Formula & System & Theory & Remark & Work function of the bare surface [eV] \\
\hline
unmodified platinum (111) & ordered monolayer of the thiol C11H24OS (R-SH → RS* + ½ H2, R = 11-hydroxyundecyl), 2-molecule cell, 4.28 molecules/nm² & optB88-vdW on rev-vdW-DF2 geometries & not checked against measurements; noisy by about 0.05 eV & 6.00 \\
bare θ-TaN(0001), ending in Ta & ordered monolayer of the thiol C8H18S (R-SH → RS* + ½ H2, R = octyl), 4.48 molecules per nm², 1 per cell & optB88-vdW on rev-vdW-DF2 geometries & not checked against measurements; noisy by about 0.05 eV & 5.27 \\
bare (110) surface of RuAl & ordered monolayer of the alcohol C10H5F17O (R-OH → RO* + ½ H2, R = 1H,1H,2H,2H-perfluorodecyl), 2-molecule cell, 2.28 molecules/nm² & optB88-vdW on rev-vdW-DF2 geometries & not checked against measurements; r2SCAN+rVV10's magnetism here may be an artefact; noisy by about 0.05 eV & 4.93 \\
unmodified nickel (111) & ordered monolayer of the amine C6H7N (R-NH2 → RNH2*, R = phenyl), 2-molecule cell, 3.85 molecules/nm² & optB88-vdW on rev-vdW-DF2 geometries & not checked against measurements; noisy by about 0.05 eV & 5.39 \\
bare Cu(110) & ordered monolayer of the thiol C8H18S (R-SH → RS* + ½ H2, R = octyl), 5.58 molecules per nm², 1 per cell & r2SCAN+rVV10 on rev-vdW-DF2 geometries & not checked against measurements & 4.55 \\
unmodified iridium (111) & ordered monolayer of the amine C8H19N (R-NH2 → RNH2*, R = octyl), 2-molecule cell, 4.49 molecules/nm² & BEEF-vdW on rev-vdW-DF2 geometries & not checked against measurements & 5.72 \\
bare Ag(111) & ordered monolayer of the sulfonic acid C18H38O3S (R-SO3H → RSO3* + ½ H2, R = octadecyl), 3.47 molecules per nm², 1 per cell & optB88-vdW on rev-vdW-DF2 geometries & not checked against measurements; noisy by about 0.05 eV & 4.81 \\
bare (110) surface of RuO$_{2}$ & ordered monolayer of the thiol C4H10S (R-SH → RS* + H*, R = butyl, H* on a surface anion), 1-molecule cell, 2.55 molecules/nm² & rev-vdW-DF2 & not checked against measurements; r2SCAN+rVV10's magnetism here may be an artefact & 5.67 \\